β-Si₃N₄(0001) with NH₂ and NH coverages of 6.0 and 6.0 nm⁻², band of the Si-N stretch of NH2 bonded to Si (mixed with the motion of the slab's own bonds; the lower in wavenumber of 2 such; one mode per cell) at the reacting site after the step N-H* + Hf(NEtMe)4 → N-Hf(NEtMe)3* + HNEtMe, 1.5 nm² per periodic cell by r²SCAN+rVV10 (remark: the product may have lower forms) => mean length of the bonds involved in the stretch 1.744 Å, axial component of the bond's Cartesian interatomic force constant 18.4 eV/Å²